Computed values

r2SCAN predicts that intermetallic Mg₂ZrIr (F4̄3m) has a volume per atom of 17.8 Å3/atom.
r2SCAN predicts that Na2CrTiSe4 (P2/m) has a volume per atom of 21.2 Å3/atom.
r2SCAN+rVV10 gives I1 Ra2 Sb1 (R3̄m) a volume per atom of 49.2 Å3/atom.
r2SCAN+rVV10 gives Fr2YInBr6 (Fm-3m) a volume per atom of 40.4 Å3/atom.
r2SCAN gives barium platinum gold phosphide (Ba₆PtAu₂P) (R3) a volume per atom of 42.4 Å3/atom.
r2SCAN+rVV10 predicts that titanium tin sulfide (TiSnS₂) (P3m1) has a volume per atom of 20.6 Å3/atom.
r2SCAN predicts that Sc6Cu16Al7 (Fm-3m) has a volume per atom of 14.5 Å3/atom.
r2SCAN gives Ge1 Si1 Zr1 (Cmcm) a volume per atom of 17.5 Å3/atom.
r2SCAN predicts that W2Co3P (P63/mmc) has a volume per atom of 11.6 Å3/atom.
r2SCAN gives intermetallic Mg₅Pd₃ (I4/mcm) a volume per atom of 17.6 Å3/atom.
r2SCAN gives bismuth scandium aluminum oxide (Bi₂ScAlO₆) (P2₁/c) a volume per atom of 11.9 Å3/atom.
r2SCAN+rVV10 gives potassium manganese protactinium selenide (K₃Mn₂PaSe₆) (C2/m) a volume per atom of 26.5 Å3/atom.
r2SCAN predicts that intermetallic Ca₄IrSn (C2/c) has a volume per atom of 29.7 Å3/atom.
r2SCAN gives intermetallic Cu₂Zn₂Ga (C2/m) a volume per atom of 13.1 Å3/atom.
r2SCAN+rVV10 predicts that Cl1 Ga1 P1 (R3̄m) has a volume per atom of 23.6 Å3/atom.
r2SCAN predicts that Sc3Zr5 (Pmm2) has a volume per atom of 23.9 Å3/atom.